{"compound": "InAlP2 (P-4m2) with Cd on 6.25% of the In sites (6.8×10²⁰ cm⁻³)", "system": "ordered alloy, periodic array of neutral dopants, at the undoped r2SCAN lattice, no spin-orbit coupling", "method": "TASK on r2SCAN geometries", "remark": "not checked against measurements", "energy of the conduction-band valley on the Γ→Z line at 0.21 of its length relative to the CB minimum, undoped host [eV]": 0.108, "change upon doping in the energy offset from the CBM of the conduction valley at fractional position 0.21 on the path from Γ to Z [eV]": 0.000, "R-valley energy referenced to the CBM in the undoped host [eV]": 0.103, "doping-induced change in the energy of the R-point electron valley above the conduction band edge [eV]": 0.005}